According to r2SCAN, vanadium substituting for tin in rutile tin dioxide (charge +1) has an on-site force constant of V along the softest direction of 16.0 eV/Å², an on-site IFC of V (intermediate axis) of 16.3 eV/Å² and a maximum principal value of the onsite force-constant tensor Φ_ii of the vanadium atom of 26.1 eV/Å².